DFT results

r²SCAN run on BaMnCoAs2 [I-4m2, no. 119] finished: Vzz at the Ba nucleus = 5.94 ×10²¹ V/m², asymmetry parameter η of the Ba EFG tensor = 0.32, absolute value of the nuclear quadrupole coupling constant of barium = 33.9 MHz, highest Ba NQR frequency = 17.2 MHz, Vzz at the Mn nucleus = 2.44 ×10²¹ V/m², asymmetry parameter η of the Mn EFG tensor = 0.29
r²SCAN run on MgNb4S8 [P63/mmc, no. 194] finished: number of electrons in occupied 4d states per Nb atom = 4.1, number of electrons in occupied 3p states per S atom = 4.5, band center ε_3p − EF of occupied S states = -3.43 eV
r²SCAN run on Co6NiPt [C2/m] finished: absolute local spin moment on Ni including SOC = 0.73 μB, absolute local spin moment on Pt including SOC = 0.35 μB, total spin magnetic moment with spin-orbit coupling = 12.41 μB per formula unit
r²SCAN+rVV10 run on Cs2Zn2S3 [C2/m, no. 12] finished: conduction-band effective mass at 10° from the a axis = 0.25 mₑ, electron effective mass along [010] = 0.27 mₑ, electron effective mass at 10° from c* = 0.50 mₑ
r²SCAN run on ScCoRhSn [F-43m, no. 216] finished: formation energy from the elements = -0.67 eV per atom
r²SCAN+rVV10 run on Rb2Li2CeS4 [C2/m] finished: Bader partial charge averaged over Rb sites = 0.81 e, Bader partial charge averaged over Li sites = 0.87 e, Bader partial charge averaged over Ce sites = 1.96 e, Bader partial charge averaged over S sites = -1.33 e
r²SCAN+U+rVV10 run on KFeCl3 [C2/m, no. 12] finished: shortest Fe–Cl distance = 2.27 Å, shortest K–Cl distance = 3.15 Å
r²SCAN+U run on KFe3(SO4)2(OH)6 [R-3m] finished: shear modulus μ = 39.6 GPa, Young's modulus (Y) = 95.4 GPa, Poisson's coefficient ν = 0.20, D_calc = 3.12 g/cc, bulk modulus (K) = 48.8 GPa, universal elastic anisotropy index = 0.63; vs lab value: density 3 g/cm³ (jarosite)